Simulation summary

| formula | space group | case | functional | remark | ²⁹Si isotropic hf coupling (A_xx + A_yy + A_zz)/3 [MHz] | ²⁹Si anisotropic HFCC A_aniso (A∥ = A_iso + 2A_aniso) [MHz] |
|---|---|---|---|---|---|---|
| diamond cubic Si | Fd-3m | interstitial Fe next to interstitial H, charge +1, spin 1, about Cs symmetry, nucleus: Si with 1 H at 1.64 Å, 4 Si at 2.36 to 2.55 Å and 1 Fe at 2.44 Å, 2.44 Å from the atom with the most spin | r2SCAN on HSE06 geometries | the isotropic part lacks core polarization | 19.7 | -2.73 |